Calculated properties

BaTi4S8 (R-3m), Se substituting for S (site 1 of 2), 3.12% Se / WC / DOS within ~0.4 eV of EF 0.515 states/eV per atom
PtNi2Ge4 (R-3m), (0001) surface, 16.9 Å film / r²SCAN / surface energy 1.23 J m⁻²
Ti2Ir3Sn2(11-20) surface (R3m), 6.6 Å film / r²SCAN / work function 4.34 eV
Ge6S3SeTe2 (Pm), neutral Se-site vacancy (VSe), 48-atom cell, from the pure elements / GGA-PBEsol / formation energy 2.28 eV
Ta6GaSb (Pm-3), neutral Ga-site vacancy (VGa), 32-atom cell / r²SCAN / DOS within ~0.4 eV of EF 0.954 states/eV per atom
Sb3Se4 (R-3m), Se-site S (SSe) (3-fold site), 1 in 16 / rVV10 / DOS within ~0.4 eV of EF 0.439 states/eV per atom
AcOCl (P4/nmm) / HSE / calculated E_gap 5.81 eV
FeB-type titanium monoboride, B-site F (FB), 1 in 16 / r²SCAN / DOS within ~0.4 eV of EF 0.489 states/eV per atom